Computed values

orthorhombic Pb3MgNb2O9 (space group Cmmm, #65), gap: HSE06, wavelength: 589, thickness: 500
functional: an independent-particle absorption spectrum with spin-orbit coupling (PBE, with HSE06's shift)
computed optical absorption edge minus bandgap (with SOC): 0.21 eV
spread of the absorption onset energy E_onset between polarisations (with SOC): 0.06 eV
optical absorption coefficient at 589 nm including spin-orbit coupling: 0.00 per μm
upper limit of solar power conversion efficiency (PCE) for a 500 nm film with SOC included: 2.6 %
real part of the complex refractive index at 589 nm including spin-orbit effects: 2.78
birefringence at 589 nm with SOC: 0.081